Ti3Ta6MoW2 (space group No. 71) by DFT (r2SCAN) => average distance between W and its 8 nearest neighbours 2.768 angstrom
Ti3VW2Rh3Ga3 (space group No. 44) by DFT (r2SCAN) (remark: not the ground state) => average distance between W and its 8 nearest neighbours 2.672 angstrom